## ZnO (space group P6_3mc) doped with 8.8×10²⁰ cm⁻³ of F replacing 2.08% of the O atoms, neutral dopant in a 3m configuration, repeated periodically, cell clamped at the dopant-free r2SCAN lattice
DFT (r2SCAN) results
remark: not checked against measurements
mean nearest-neighbor distance of F: 2.162 Å
shortest nearest-neighbor distance of F: 2.156 Å
longest nearest-neighbor distance of F: 2.180 Å
displacement of F from the lattice site: 0.02 Å
mean nearest-neighbor distance of the replaced atom in the undoped host: 1.973 Å

## amorphous InGaZnO4 of low density (5.53 g/cm³), O atom (bonded to 1 In, 1 Ga and 1 Zn; 3.31 Å from the defect) at an O vacancy (charge 0; the missing O was bonded to 1 In, 2 Ga and 1 Zn; nearest metals Zn at 1.5 Å, Ga at 1.7 Å, Ga at 2.3 Å, In at 2.4 Å and Ga at 3.7 Å)
DFT (r2SCAN) results
remark: not checked against measurements; a learned potential made the glass; with the core hole its sign may differ
initial-state O 1s binding-energy shift (relative to its element's mean in the defect-free film): 0.08 eV
initial-state O 1s binding-energy shift (relative to the same atom without the defect): 0.01 eV

## H interstitial in amorphous In-Ga-Zn-O (In:Ga:Zn = 3:2:1), charge -1, hydroxyl O bonded to Ga at 2.07 Å and In at 2.20 and 2.26 Å, next O at 1.97 Å from H
DFT (r2SCAN) results
remark: a learned potential made the glass; this method's wavenumbers just missed their lab check
harmonic O-H stretch wavenumber: 3473 cm-1
O-H bond length: 0.979 Å
Bader charge of H: 0.60 e

## gas-phase reaction CaH2 → CaH + H
a collision-limit estimate on PBE0-D3(BJ) results
remark: not checked against measurements
log10 of an upper bound on the high-pressure rate constant in s⁻¹ (200 °C): -10.7
log10 of an upper bound on the high-pressure rate constant in s⁻¹ (300 °C): -6.1
log10 of an upper bound on the high-pressure rate constant in s⁻¹ (400 °C): -2.9

## gas-phase dissociation HfCp2Me → HfCp2 + CH3
r2SCAN-D4//ωB97X-D3(BJ) results
remark: not checked against measurements; a ground state's spin is unsure
bond dissociation energy at 0 K: 2.99 eV

## Cl atom adsorbed on bare NiAl(110), surface coverage 1.08 /nm²
r2SCAN+rVV10 results
net Bader charge on the adsorbate: -0.73 e
work function change on adsorption: -0.05 eV
magnitude of the adsorbate's Hirshfeld spin moment: 0.00 μB

## gas-phase dissociative electron attachment e⁻ + Ru(dmpd)2 → Ru(dmpd)⁻ + dmpd, dmpd: 2,4-dimethylpentadienyl
B2GP-PLYP-D3(BJ)//ωB97X-D3(BJ) results
remark: not checked against measurements; spin-contaminated
thermochemical threshold energy at 0 K: 4.68 eV

## one zinc atom incorporated on the silicon sublattice in the outermost plane of the silicon-terminated (011) face of PtSi, lattice parameters b < a < c
BEEF-vdW on rescaled rev-vdW-DF2 geometries results
remark: the same calculation in rev-vdW-DF2 missed its lab check on pure metals
substitution energy (Zn taken from solid Zn, Si returned to solid Si): -0.27 eV
segregation energy (from the like site 5.1 Å deep, negative if this site is favored): -0.13 eV

## H-passivated Si(100)-2×1 surface made up of H–Si–Si–H dimers, gain peak (mostly the antisymmetric deformation of CH3 bonded to N) in the infrared difference spectrum (after less before, reacting groups only, field normal to the surface, 20 cm-1 line width) of the step Si-H* + HfCp(NMe2)3 → Si-Hf(C5H5)(NMe2)2* + HNMe2, simulation cell of 1.2 nm²
r2SCAN+rVV10 results
remark: not checked against measurements; this method's intensities are noisy on Si and Ge, and weak ones by twofold or more; the product may have lower forms
infrared intensity gained (per cell, as that of one line of the same height): 1.7 km/mol

## unimolecular decomposition GeH(OH)2⁻ → OH + GeH(OH)⁻ in vacuum
ωB97M-V//ωB97X-D3(BJ) results
remark: not checked against measurements
dissociation energy at 0 K: 4.10 eV

## amorphous Al2O3 with 7.2 OH per nm², N atom (bonded to 2 C and Al, and to Al of the surface) of intact adsorbed Al(NMe2)3, coverage 0.90 per nm²
r2SCAN ΔSCF on r2SCAN+rVV10 geometries results
remark: its lab check passed, but had no case like this; one small patch, and a learned potential made the glass; the surface is metastable, as it has a lower form; at best metastable, as a reacted form is lower; a bond of the surface opens
core-level N 1s binding energy (from the vacuum level of the adsorbate-free surface, calibrated to one measured line): 403.85 eV

## amorphous Ta2O5 with 4.7 OH per nm², reaction [C2H5O]* + Hf(NMe2)4 → NMe2* + [C2H5O]Hf(NMe2)3 (Hf(NMe2)4 = tetrakis(dimethylamido)hafnium) at a full inhibitor layer of ethanol (bound by EtOH + OH* → C2H5O* + H2O; 4.7 per nm²), less one molecule per cell,, 1.27 nm² cell
ωB97M-V//r2SCAN+rVV10 results
remark: not checked against measurements; in the adsorbed product the ligand only bridges to the surface; one patch of a glass that a learned potential made; the slab has a lower form
reaction energy (from the separated reactants to the adsorbed products): -2.08 eV

## NbAs (space group I41md), free-standing (001) slab, 0.59 nm thick,, 4 atomic layers thick, inequivalent surfaces, Nb-terminated top covered by an ordered hydrogen overlayer at 8.3 atoms nm⁻²
DFT (r2SCAN) results
remark: magnetic here, unlike the bulk, perhaps spuriously
height of H above the film's highest atom: 1.14 Å
shortest distance from adsorbed H to Nb: 2.08 Å

## bare TiN(100), C atom (bonded to 3 H and C) of intact adsorbed BuNH2, coverage 0.86 per nm²
PBEsol ΔSCF on r2SCAN+rVV10 geometries results
remark: its lab check passed, but had no case like this; the hole is probably overscreened in this small cell
core-level C 1s binding energy (from the Fermi level, calibrated to one measured line): 286.13 eV

## Al(C2H5)2(EtCp) adsorbed on Al/Ir-terminated IrAl(110)
optB88-vdW//rev-vdW-DF2 results
remark: the same calculation in rev-vdW-DF2 missed its lab check on binding energies
harmonic free energy of adsorption at 10 Pa (200 °C): -1.35 eV
harmonic free energy of adsorption at 10 Pa (300 °C): -1.00 eV
harmonic free energy of adsorption at 10 Pa (400 °C): -0.64 eV

## the gas-phase dissociation GeCl(OH)3 → Ge(OH)3 + Cl
ωB97M-V//ωB97X-D3(BJ) results
remark: not checked against measurements
bond dissociation energy at 0 K: 4.10 eV